Simulation summary

SiH2I2···HN(CH3)2 precursor complex on the gas-phase protolysis pathway to SiH2IN(CH3)2 + HI, total electron spin 0 by r2SCAN-D4//ωB97X-D3(BJ) (remark: not checked against measurements) => enthalpy at 298 K with respect to the infinitely separated reactants -33.2 kJ mol⁻¹
the product complex of the gas-phase ligand exchange Ti(CH3)I3 + Al(CH3)3 → Ti(CH3)2I2 + Al(CH3)2I, singlet by PW6B95-D3(BJ)//ωB97X-D3(BJ) (remark: not checked against measurements) => enthalpy at 298 K with respect to the infinitely separated reactants -53.9 kJ mol⁻¹
initial complex of SnH2(CH3)2 with BH3 on the gas-phase ligand-exchange pathway to SnH3(CH3) + BH2CH3, total electron spin 0 by PW6B95-D3(BJ)//ωB97X-D3(BJ) (remark: not checked against measurements) => enthalpy at 298 K with respect to the infinitely separated reactants -76.9 kJ mol⁻¹
intermediate of the gas-phase ligand exchange ScCp3 + AlCl3 → ScCp2Cl + AlCpCl2, singlet state, old and new bonds both present by PW6B95-D3(BJ)//ωB97X-D3(BJ) (remark: not checked against measurements) => enthalpy at 298 K with respect to the infinitely separated reactants -150.3 kJ mol⁻¹
exit-channel complex of the gas-phase MoH3Cl2 + AlH3 → MoH4Cl + AlH2Cl ligand exchange, multiplicity = 2 by ωB97M-V//ωB97X-D3(BJ) (remark: not checked against measurements) => enthalpy at 298 K with respect to the infinitely separated reactants -187.4 kJ mol⁻¹
the reactant complex of the gas-phase ligand exchange YCl3 + Zn(C2H5)2 → Y(C2H5)Cl2 + Zn(C2H5)Cl, singlet by PBE0-D3(BJ)//ωB97X-D3(BJ) (remark: not checked against measurements) => enthalpy at 298 K with respect to the infinitely separated reactants -109.4 kJ mol⁻¹
entrance-channel complex of the protolysis Al(CH3)3(g) + (CH3)2NNH2(g) → Al(CH3N(CH3)NH)(CH3)2(g) + CH4(g), total electron spin 0 by PW6B95-D3(BJ)//ωB97X-D3(BJ) (remark: not checked against measurements) => enthalpy at 298 K with respect to the infinitely separated reactants -108.1 kJ mol⁻¹
Pt(CH3O)(CH3)(CO)2···CH3OH precursor complex on the gas-phase protolysis pathway to Pt(CH3O)2(CO)2 + CH4, total electron spin 0 by PBE0-D3(BJ)//ωB97X-D3(BJ) (remark: not checked against measurements) => enthalpy at 298 K with respect to the infinitely separated reactants -34.6 kJ mol⁻¹